Simulation summary

tetragonal BaY$_{2}$O$_{2}$ in No. 139 by v2-sregTM -> density of states N(E) averaged over approximately E$_{F}$ ± 0.2 eV 0.598 states/eV per atom
orthorhombic La$_{2}$NiLiGe$_{4}$ in No. 38, in the La$_{2}$NiCuGe$_{4}$ lattice by DFT-PBEsol -> density of states N(E) averaged over approximately E$_{F}$ ± 0.2 eV 0.338 states/eV per atom
tetragonal Sc$_{3}$HfCd$_{4}$ in No. 123, in the Sc$_{3}$HfZn$_{4}$ lattice by HSE03+SOC -> density of states N(E) averaged over approximately E$_{F}$ ± 0.2 eV 0.653 states/eV per atom
monoclinic Mo$_{2}$VSe$_{6}$ in No. 12 by TASK -> density of states N(E) averaged over approximately E$_{F}$ ± 0.2 eV 0.389 states/eV per atom, spin polarization around the Fermi energy 47.45 %, max. atomic spin moment m$_{s}$ 1.329 Bohr magnetons
Ti2Rh2GaAl in P-6m2 by DFT-HSE06 -> density of states N(E) averaged over approximately E$_{F}$ ± 0.2 eV 0.474 states/eV per atom
tetragonal U$_{2}$BiN$_{2}$ in No. 139, under biaxial strain of +0.8% in the (001) plane by WC -> density of states N(E) averaged over approximately E$_{F}$ ± 0.2 eV 1.642 states/eV per atom, spin polarization around the Fermi energy 96.99 %, max. atomic spin moment m$_{s}$ 1.371 Bohr magnetons
orthorhombic BaFe$_{2}$Ga$_{5}$ in No. 71 by DFT-r2SCAN -> density of states N(E) averaged over approximately E$_{F}$ ± 0.2 eV 0.511 states/eV per atom, spin polarization around the Fermi energy -42.14 %, max. atomic spin moment m$_{s}$ 2.405 Bohr magnetons
trigonal Zr$_{3}$TaGe$_{2}$ in No. 164 by DFT-HSE06 -> density of states N(E) averaged over approximately E$_{F}$ ± 0.2 eV 0.329 states/eV per atom
Nd2FeIrO6 in P4/mmm by DFT-PBEsol -> density of states N(E) averaged over approximately E$_{F}$ ± 0.2 eV 1.872 states/eV per atom, spin polarization around the Fermi energy 59.16 %, max. atomic spin moment m$_{s}$ 3.096 Bohr magnetons
hexagonal NbB$_{2}$ in No. 191, in the WB$_{2}$ lattice by DFT-r2SCAN -> density of states N(E) averaged over approximately E$_{F}$ ± 0.2 eV 0.324 states/eV per atom, average Fermi velocity 9.018 10⁵ m/s, VRH shear modulus G 227.9 GPa, E$_{Hill}$ 565.2 GPa, elastic stiffness constant C$_{11}$ 734.5 GPa, elastic stiffness constant C$_{12}$ 136.9 GPa; vs experimental value: unstrained NbB2 (P6/mmm): Young's modulus = 630 GPa
cubic Mo$_{3}$Ag in No. 223 by DFT-PBEsol -> density of states N(E) averaged over approximately E$_{F}$ ± 0.2 eV 0.778 states/eV per atom
orthorhombic HfTiMn$_{3}$Ge$_{4}$ in No. 42 by BEEF-vdW -> density of states N(E) averaged over approximately E$_{F}$ ± 0.2 eV 0.452 states/eV per atom, spin polarization around the Fermi energy 7.40 %, max. atomic spin moment m$_{s}$ 2.057 Bohr magnetons